First-principles data

Calculations on CdHg3SSe2Te (space group Cm) with r²SCAN yield a unit-cell edge length a of 8.796 Å, a cell length b of 8.767 Å, a lattice parameter c of 6.204 Å, a ρ of 7.163 g cm⁻³, an average nearest-neighbour interatomic distance of 2.632 Å and a conventional-cell β of 90.11 °.